DFT results

Formula  Space group  Method  Result
Ga2MgSr2  P4/mbm, No. 127  r²SCAN  Vzz at the Sr nucleus 4.53 ×10²¹ V/m²; EFG asymmetry (Sr) 0.03; magnitude of the Sr quadrupole coupling constant 33.4 MHz; highest Sr NQR frequency 5.57 MHz; Vzz at the Mg nucleus 1.16 ×10²¹ V/m²; EFG asymmetry (Mg) 0.00
C11H21NO7  P2_1, No. 4  r2SCAN+rVV10  Vzz at the N nucleus -7.21 ×10²¹ V/m²; EFG asymmetry (N) 0.40; magnitude of the N quadrupole coupling constant 3.56 MHz; highest N NQR frequency 3.03 MHz
CaNpP2  R-3m, No. 166  r²SCAN  Vzz at the Ca nucleus -0.79 ×10²¹ V/m²; EFG asymmetry (Ca) 0.00; magnitude of the Ca quadrupole coupling constant 0.783 MHz; highest Ca NQR frequency 0.168 MHz; Vzz at the P nucleus -0.49 ×10²¹ V/m²; EFG asymmetry (P) 0.00
Sc2Rh5SnGe2  P4/mbm  r²SCAN  Vzz at the Sc nucleus 2.24 ×10²¹ V/m²; EFG asymmetry (Sc) 0.29; magnitude of the Sc quadrupole coupling constant 11.9 MHz; highest Sc NQR frequency 2.54 MHz; Vzz at the Sn nucleus -0.64 ×10²¹ V/m²; EFG asymmetry (Sn) 0.00
BaFe2P2  I4/mmm, No. 139  r²SCAN  Vzz at the Ba nucleus -8.45 ×10²¹ V/m²; EFG asymmetry (Ba) 0.07; magnitude of the Ba quadrupole coupling constant 48.2 MHz; highest Ba NQR frequency 24.1 MHz; Vzz at the Fe nucleus 2.45 ×10²¹ V/m²; EFG asymmetry (Fe) 0.79
FeGaIr2  I4/mmm, No. 139  r²SCAN  Vzz at the Fe nucleus -1.34 ×10²¹ V/m²; EFG asymmetry (Fe) 0.00; Vzz at the Ga nucleus -0.26 ×10²¹ V/m²; EFG asymmetry (Ga) 0.00; magnitude of the Ga quadrupole coupling constant 1.09 MHz; highest Ga NQR frequency 0.546 MHz
AuCaSb  P6_3/mmc, No. 194  r²SCAN  Vzz at the Ca nucleus 0.25 ×10²¹ V/m²; EFG asymmetry (Ca) 0.00; magnitude of the Ca quadrupole coupling constant 0.247 MHz; highest Ca NQR frequency 0.053 MHz; Vzz at the Sb nucleus -21.8 ×10²¹ V/m²; EFG asymmetry (Sb) 0.00
Br6KNaTc  P-31c, No. 163  r2SCAN+rVV10  Vzz at the K nucleus -0.158 ×10²¹ V/m²; EFG asymmetry (K) 0.02; magnitude of the K quadrupole coupling constant 0.231 MHz; highest K NQR frequency 0.115 MHz; Vzz at the Na nucleus 0.31 ×10²¹ V/m²; EFG asymmetry (Na) 0.01
Ga3Pd2PtSc3  P-62m, No. 189  r²SCAN  Vzz at the Sc nucleus 0.57 ×10²¹ V/m²; EFG asymmetry (Sc) 0.57; magnitude of the Sc quadrupole coupling constant 3.05 MHz; highest Sc NQR frequency 0.632 MHz; Vzz at the Pd nucleus 17.3 ×10²¹ V/m²; EFG asymmetry (Pd) 0.00
BaCaLa2Ni  P4/mmm, No. 123  r²SCAN  Vzz at the Ba nucleus 1.76 ×10²¹ V/m²; EFG asymmetry (Ba) 0.00; magnitude of the Ba quadrupole coupling constant 10.1 MHz; highest Ba NQR frequency 5.03 MHz; Vzz at the Ca nucleus -5.86 ×10²¹ V/m²; EFG asymmetry (Ca) 0.00
Cs3CoCl5  I4/mcm  r2SCAN+U+rVV10  Vzz at the Co nucleus -0.50 ×10²¹ V/m²; EFG asymmetry (Co) 0.00; magnitude of the Co quadrupole coupling constant 5.03 MHz; highest Co NQR frequency 1.08 MHz
AlITe  C2/m, No. 12  r2SCAN+rVV10  Vzz at the I nucleus 51.5 ×10²¹ V/m²; EFG asymmetry (I) 0.12; magnitude of the I quadrupole coupling constant 857 MHz; highest I NQR frequency 256 MHz
Br6CsPa  R-3m, No. 166  r2SCAN+rVV10  Vzz at the Br nucleus 7.45 ×10²¹ V/m²; EFG asymmetry (Br) 0.48; magnitude of the Br quadrupole coupling constant 55.6 MHz; highest Br NQR frequency 28.9 MHz
Cu2Hf2In2NiPd  P-4m2, No. 115  r²SCAN  Vzz at the In nucleus 0.85 ×10²¹ V/m²; EFG asymmetry (In) 0.17; magnitude of the In quadrupole coupling constant 15.9 MHz; highest In NQR frequency 2.65 MHz
Bi3Na3Se8U  R-3m, No. 166  r2SCAN+rVV10  Vzz at the Na nucleus -0.104 ×10²¹ V/m²; EFG asymmetry (Na) 0.90; magnitude of the Na quadrupole coupling constant 0.262 MHz; highest Na NQR frequency 0.148 MHz; Vzz at the Bi nucleus -6.11 ×10²¹ V/m²; EFG asymmetry (Bi) 0.94
AlGe  P-1  r²SCAN  Vzz at the Al nucleus 3.27 ×10²¹ V/m²; EFG asymmetry (Al) 0.35; magnitude of the Al quadrupole coupling constant 11.6 MHz; highest Al NQR frequency 3.40 MHz; Vzz at the Ge nucleus 10.9 ×10²¹ V/m²; EFG asymmetry (Ge) 0.50